compound & system & method & remark & result \\
\hline
an O vacancy with added N near the interface of amorphous SiO2 on amorphous InGaZnO4 & 6.4 Å into the amorphous InGaZnO4 from interface 1 & HSE06 & one site in one model; a metastable level; the glass itself may hold the carrier; this method missed its lab check & Fermi level above the amorphous InGaZnO4 VBM at which charge states 0 and -1 have equal formation energy 1.78 eV \\
N on O's site with added F near the interface of amorphous Al2O3 on amorphous InGaZnO4 & 6.5 Å into the amorphous InGaZnO4 from interface 1 & HISS & one site in one model; the glass itself may hold the carrier; includes a wider rearrangement of the stack; an unsure charge correction; its depth differs with its charge; the same calculation in HSE06 missed its lab check & Fermi level above the amorphous InGaZnO4 VBM at which charge states +4 and 0 have equal formation energy 2.84 eV; Fermi level above the amorphous InGaZnO4 VBM at which charge states +4 and -2 have equal formation energy 2.89 eV \\